DFT results

[HISS] monoclinic AsNbO4 (#4), neutral V_As, 24-atom host supercell: computed gap between filled and empty levels = 2.512 eV, net spin moment of the cell = 1 μB, largest spin moment on one atom = 0.172 μB
[HSE] orthorhombic MgNiO2 (#47), Cl_O (next to 4 Mg and 2 Ni), 1-in-24 replacement: computed gap between filled and empty levels = 0.934 eV, net spin moment of the cell = 1 μB, largest spin moment on one atom = 1.696 μB
[HSE] monoclinic SnGe10Si (#8), neutral V_Ge (site 4 of 10), 36-atom host supercell: computed gap between filled and empty levels = 0.000 eV
[GW (G₀W₀@r²SCAN)] orthorhombic KO2Cl (#63), P_O, 6.25% P-doped: computed gap between filled and empty levels = 3.069 eV
[HSE] hexagonal MoTe2 (#187), As_Te (site 2 of 3), 16.7% As-doped: computed gap between filled and empty levels = 0.000 eV
[MVS] orthorhombic CuAsSe2 (#62), Mn_Cu, 25% Mn-doped (remark: doubtful: the moment doesn't fit the electron count, so bands are partly filled on this k-mesh): computed gap between filled and empty levels = 0.000 eV
[DFT-LDA] monoclinic InGaAlN3 (#9), Si_N (next to 1 Al, 2 Ga and 1 In), 16.7% Si-doped: computed gap between filled and empty levels = 0.000 eV
[HSE06+D3(BJ)] γ-GaSe, Zr_Ga (site 1 of 2), 1-in-14 replacement: computed gap between filled and empty levels = 0.759 eV, net spin moment of the cell = 1 μB, largest spin moment on one atom = 0.589 μB
[r²SCAN+SOC] In3AlAs2Sb2 (C2): computed gap between filled and empty levels = 0.133 eV
[HSE] trigonal Cs2IrPdO6 (#164), neutral Cs_i, 30-atom host supercell (remark: not the ground state; doubtful: the cell's symmetry or starting geometry may have kept it from a lower structure): computed gap between filled and empty levels = 0.080 eV
[HSE] wurtzite GaP, Co_Ga, 1-in-18 replacement: computed gap between filled and empty levels = 0.000 eV, net spin moment of the cell = 2 μB, largest spin moment on one atom = 2.180 μB
[HSE] orthorhombic ZrPdSi (#62), Bi_Zr, 25% Bi-doped: computed gap between filled and empty levels = 0.000 eV
[BEEF-vdW] triclinic Sn2SiGe3 (#1), neutral V_Sn (next to 3 Ge and 1 Sn), 24-atom host supercell: computed gap between filled and empty levels = 0.000 eV
[MS-B86bl] tetragonal Pb2CdSSe2 (#107): computed gap between filled and empty levels = 0.038 eV
[r²SCAN+rVV10] rhombohedral Mn3WO6 (#148), neutral V_W (site 2 of 2), 40-atom host supercell (remark: not the ground state): computed gap between filled and empty levels = 0.180 eV
[r²SCAN] monoclinic ordered In0.875Ga0.125As (#8), Cd_In (site 4 of 5), 7.14% Cd-doped: computed gap between filled and empty levels = 0.000 eV